First-principles data

non-crystalline Al2O3 with 7.2 surface OH groups per square nanometer, reaction O-H* + MoCl5 → O-MoCl4* + HCl at a full inhibitor layer of (dimethylamino)dimethyl(octyl)silane (bound by SiMe2(nOct)(NMe2) + H* → SiC10H23* + C2H7N; 2.7 per nm²), less one molecule per cell,, lateral cell area 1.11 nm², under 10 Pa of gas by transition-state theory on r2SCAN+rVV10 (remark: not checked against measurements; energies may be too low, as the slab itself rearranged; one patch of a glass that a learned potential made; the slab has a lower form; with estimated vibrations) => log10 of the net rate per site in s⁻¹ at 250 °C, ignoring competing reactions -0.6, log10 of the net rate per site in s⁻¹ at 400 °C, ignoring competing reactions -0.9, log10 of the net rate per site in s⁻¹ at 550 °C, ignoring competing reactions -1.0